We ran rev-vdW-DF2 on F1 H1 S1 (P212121, #19) (remark: doubtful: it relaxed to a cell whose proportions differ from the given one's by over 8%) and found that its volume per atom is 11.9 Å3/atom. We ran PBEsol on TaMnIr2 (P4/mmm) (spins parallel) and found that its volume per atom is 14.1 Å3/atom. We ran PET-OMat-S (machine-learned potential) on Lu1 Mn6 Se8 (Fm-3m, #225) (remark: not the ground state) and found that its volume per atom is 29.7 Å3/atom. We ran r²SCAN+SOC on Cu1 Ga3 Y2 Zn4 (P-4m2, #115) (biaxially strained by +2% in the (100) plane) and found that its volume per atom is 18.0 Å3/atom. When ordered Ta0.5Nb0.5Te4 (P422, #89) is calculated with PET-OMat-S (machine-learned potential), the volume per atom is 30.0 Å3/atom. When N2 Ti1 W1 (P3m1, #156) (+0.8% strain applied along the [1-100] axis) is calculated with PBEsol, the volume per atom is 11.8 Å3/atom. We ran PBEsol on Cu3NiSe2S2 (Cmm2) and found that its volume per atom is 18.4 Å3/atom. When Ge1 Mn3 (P63/mmc, #194) (+0.8% strain applied along the [1-100] axis) is calculated with SevenNet-0 (machine-learned potential), the volume per atom is 12.1 Å3/atom. When Cu2 Ni3 Zn3 (Immm, #71) (biaxially strained by +1.5% in the (001) plane) is calculated with PBEsol, the volume per atom is 11.7 Å3/atom. When Rb2Sc2As2S (I4/mmm) is calculated with PET-MAD-S 1.6 (machine-learned potential), the volume per atom is 29.3 Å3/atom. We ran HSE06+D3 on C4H12Si (Pnma) (at 8 GPa) and found that its volume per atom is 6.5 Å3/atom. We ran PET-OMat-S (machine-learned potential) on ordered ZnGeP0.5As1.5 (Amm2, #38) and found that its volume per atom is 23.0 Å3/atom.